compound, space group, system, method, G [GPa], elastic modulus (E) [GPa], measured
γ′-Ni3Al, Pm-3m, -, r2SCAN+rVV10, 105, 269, "shear modulus 77.3 GPa (L1_2), Young's modulus 200 GPa"
ordered GaAs₀.₈₇₅P₀.₁₂₅, F-43m, -, r²SCAN, 49, 120, -
Ba3Nb2O2(PO4)4, P-1, -, r²SCAN, 25, 65, -
Na2Sn(OH)6, P-3, -, r2SCAN+rVV10, 24, 59, -
La₁₂Y₁₁ScO₂₄(O₂)₁₂, Cm, -, r²SCAN, 57, 150, -
Zr₄NbC₅, C2/m, -, r²SCAN, 187, 448, -
AgBiP2Se6, R-3, -, r2SCAN+rVV10, 13, 33, -
Hf₄Zr₃N₈, C2/m, -, r²SCAN, 172, 417, -
K4BaTa6Si4O26, Amm2, -, r²SCAN, 84, 205, -
Li₂Sc₃Pt₃, P6₃/mcm, -, r²SCAN, 24, 67, -
IrSb, P63/mmc, -, r²SCAN, 67, 178, -
Sc5Co, C2/m, -, r²SCAN, 32, 81, -
MgTiN₂, I-42d, -, r²SCAN, 65, 170, -
Heusler Pd₂MnSb, Fm-3m, -, r²SCAN, 18, 52, -
strontium scandate, Cmcm, -, r²SCAN, 86, 217, -
PdAsTe, P2₁3, -, r²SCAN, 39, 104, -
LaPt₂B, P6₂22, -, r²SCAN, 35, 98, -
ordered Mg₀.₂₅Zn₀.₇₅Te, I-42m, -, r2SCAN+rVV10, 21, 55, -
BaPbOTe, Pnma, -, r2SCAN+rVV10, 21, 51, -
BaSrCuSi, R3m, -, PBEsol, 11, 27, -
BaMg9Ag2, I41/amd, -, r²SCAN, 23, 58, -
Ca₃AuN, Pnma, -, r²SCAN, 29, 75, -
LiGd4Pd2Sb, I4/mcm, -, r²SCAN, 24, 63, -
Ba₇Sr₈BiO₂(O₂)₁₅, P1, -, r²SCAN, 30, 79, -
Sb₂Se₂S, Pnma, -, r2SCAN+rVV10, 16, 41, -
V₅Sb₄, I4/m, nonmagnetic calculation, r²SCAN, 51.2, 128, -
La₂NiOsO₆, R-3, -, r²SCAN, 67, 179, -
Ni₂Pt₅Si, Pbam, -, r²SCAN, 75, 203, -
SrAl₂Sb₂O₇, R32, -, r2SCAN+rVV10, 28, 73, -
Sr₃IrZn₃, Cmcm, -, r2SCAN+rVV10, 18, 48, -
Nb8Rh, I4/mmm, -, r²SCAN, 55, 151, -
Cs₃Hg₄, C2/m, -, r2SCAN+rVV10, 5, 11, -